{"compound": "SiC", "space_group": "P63mc", "system": "recoiling C atom, 4H polytype, on one of the polytype's inequivalent sites, bonded to 4 Si, 192-atom cell at 0 K, kicked about 3° off the line of one of its bonds, towards that neighbour, 3° from pointing at a bonded neighbour, 68° from the c axis, on a line that passes 0.1 Å from the Si atom 1.9 Å ahead", "method": "r2SCAN molecular dynamics", "maximum PKA displacement at a recoil energy of 11.9 eV [Å]": 1.02, "maximum PKA displacement at a recoil energy of 14.3 eV [Å]": 1.13, "maximum PKA displacement at a recoil energy of 17.2 eV [Å]": 1.25, "maximum PKA displacement at a recoil energy of 20.6 eV [Å]": 1.35, "maximum PKA displacement at a recoil energy of 24.8 eV [Å]": 1.48, "maximum PKA displacement at a recoil energy of 29.7 eV [Å]": 1.61}
{"compound": "MgO (magnesia)", "space_group": "Fm-3m", "system": "knocked-on magnesium atom, [-0.03 0.87 1] knock-on in a 184-atom cell at 0 K, 6-fold coordinated by O, launched 41° from the vector to a bonded neighbour, initial line of flight passing 0.2 Å from the Mg atom 3.0 Å ahead", "method": "r2SCAN molecular dynamics", "maximum PKA displacement at a recoil energy of 39.1 eV [Å]": 3.03, "maximum PKA displacement at a recoil energy of 42.8 eV [Å]": 3.09}